Computed values

* C3 Hf2 Zr1(001) surface (space group Immm), 19.8 Å thick film: optB88-vdW (remark: doubtful: it includes the strain energy of another functional's geometry) surface energy 3.8 J/m2
* Pt1 Zn1(001) surface (space group P2₁3), 4.9 Å thick film: GGA-PBEsol surface energy 1.5 J/m2
* MnFe (space group P4/mmm), (110) surface, 6.9 Å film: GGA-PBE (remark: doubtful: it includes the strain energy of another functional's geometry) surface energy 3.3 J/m2
* Ag1 Cu1 In4(100) surface (space group I422), 13.8 Å thick film: r²SCAN (remark: doubtful: it includes the strain energy of another functional's geometry) surface energy 0.6 J/m2
* Na2 Te1(010) surface (space group Pnma), 9.6 Å thick film: GGA-PBEsol (remark: doubtful: it includes the strain energy of another functional's geometry) surface energy 0.3 J/m2
* orthorhombic MgSiN₂(010) surface (space group Pna2₁), 9.7 Å thick film: rev-vdW-DF2 (remark: doubtful: it includes the strain energy of another functional's geometry) surface energy 2.3 J/m2
* As1 Li1 Rh2(110) surface (space group Fm3̄m), 8.3 Å thick film: GGA-PBEsol surface energy 1.2 J/m2
* Ag1 F2 Li1(100) surface (space group Pmn2₁), 6.3 Å thick film: rSCAN (remark: doubtful: it includes the strain energy of another functional's geometry) surface energy 0.4 J/m2
* Mo1 Si4 W1(100) surface (space group C2/m), 7.9 Å thick film: MACE-MPA-0 (machine-learned potential) surface energy 2.3 J/m2
* Al1 I1 Li1 P1(112̄0) surface (space group R3m), 6.3 Å thick film: r²SCAN (remark: doubtful: it includes the strain energy of another functional's geometry) surface energy -0.3 J/m2
* δ′-Ti2N (space group I41/amd), (101) surface, 11.2 Å film: r²SCAN surface energy 2.6 J/m2
* Ta2NbC3 (space group P-3m1), (10-10) surface, 8.2 Å film: SevenNet-0 (machine-learned potential) surface energy 3.1 J/m2